Formula  Case  Functional  Remark  E(+4/+2) − E_V, with E_V of amorphous InGaZnO4 [eV]
C substituting for O near the a-SiO2/a-InGaZnO4 interface  1.7 Å deep in a-InGaZnO4, measured from interface 1  DFT-HSE06  one site in one model; one charge is only metastable; the glass itself may hold the carrier; includes a wider rearrangement of the stack; an unsure charge correction; this method missed its lab check  2.91